First-principles data

| formula | space group | functional | result |
|---|---|---|---|
| rhombohedral CaPd4CuSn2 | R-3m | r²SCAN | Bader volume averaged over Ca sites 13.2 Å³; Bader volume averaged over Pd sites 20.0 Å³; Bader volume averaged over Cu sites 11.8 Å³; Bader volume averaged over Sn sites 19.4 Å³ |
| tetragonal HgBi2 | I4/mmm | r²SCAN+rVV10 | resistivity–mean free path product along the worst axis 12.2 ×10⁻¹⁶ Ω m² |
| orthorhombic FrKTe | Pnma | r²SCAN+rVV10 | francium electric field gradient (Vzz) 8.59 ×10²¹ V/m²; asymmetry parameter of the electric field gradient at Fr 0.05; potassium electric field gradient (Vzz) 0.62 ×10²¹ V/m²; asymmetry parameter of the electric field gradient at K 0.25; absolute value of eQV_zz/h at the potassium nucleus 0.903 MHz; position of the highest-frequency peak in the potassium NQR spectrum 0.456 MHz |
| monoclinic Hg2PCl2 | C2/m | r²SCAN+rVV10 | phosphorus electric field gradient (Vzz) 4.26 ×10²¹ V/m²; asymmetry parameter of the electric field gradient at P 0.06 |
| hexagonal Ga4Al3 | P63/m | r²SCAN | ε2^inter(3 eV) 9.0; ε2^inter(5 eV) 2.2 |
| orthorhombic TlH2AsO4 (thallium dihydrogen arsenate) | Fdd2 | r²SCAN | E_above_hull 0.0 meV/atom; cohesive energy 3.80 eV atom⁻¹; density ρ 5.04 g/cm³; formation energy with SOC -1.154 eV atom⁻¹ |
| hexagonal La2O2Se (lanthanum oxyselenide) | P63/mmc | r²SCAN | Bader volume averaged over La sites 20.0 Å³; Bader volume averaged over O sites 15.6 Å³; Bader volume averaged over Se sites 33.4 Å³ |
| triclinic C10H7O5W | P-1 | r²SCAN+rVV10 | electron effective mass m* 4.90 m_e |
| ZrTiGa | P4/nmm | r²SCAN | per-atom electron population of the occupied Ga(4p) states 2.6; occupied Ga 4p band center relative to the Fermi level -1.86 eV |
| orthorhombic Y6Au2Al | Immm | r²SCAN | Bader volume averaged over Y sites 22.1 Å³; Bader volume averaged over Au sites 35.0 Å³; Bader volume averaged over Al sites 43.5 Å³ |
| tetragonal Rh4AuZn5 | P4/mmm | r²SCAN | ε2^inter(3 eV) 9.6; ε2^inter(5 eV) 5.6 |
| chalcopyrite TlCuS2 | I-42d | r²SCAN | orbital-resolved DOS at EF for Tl 6s (eV⁻¹ per Tl atom) 0.00; orbital-resolved DOS at EF for Tl 6p (eV⁻¹ per Tl atom) 0.001; orbital-resolved DOS at EF for Cu 3d (eV⁻¹ per Cu atom) 0.030; orbital-resolved DOS at EF for S 3p (eV⁻¹ per S atom) 0.018 |